DFT results

Task: estimate the ωB97X-D3(BJ) result for gaseous Cr(CO)4(NH3)⁻ (doublet, anion of: amminetetracarbonylchromium).
Answer: net atomic charge of chromium in the Hirshfeld scheme 0.11 e, least positive net Hirshfeld charge on one coordinated CO -0.34 e, highest sum of the C and O Hirshfeld charges within one carbonyl ligand -0.31 e, sum of Hirshfeld atomic charges over the NH3 ligand 0.18 e, Hirshfeld spin on Cr 0.48 and lowest Hirshfeld spin population among the carbonyl ligands 0.00

Q: What does ωB97X-D3(BJ) give for gaseous Cr(CO)4(N2) (name: tetracarbonyl(dinitrogen)chromium)?
A: The net atomic charge of chromium in the Hirshfeld scheme is 0.29 e, the least positive net Hirshfeld charge on one coordinated CO is -0.13 e, the highest sum of the C and O Hirshfeld charges within one carbonyl ligand is -0.06 e and the Hirshfeld charge on the dinitrogen ligand is 0.05 e.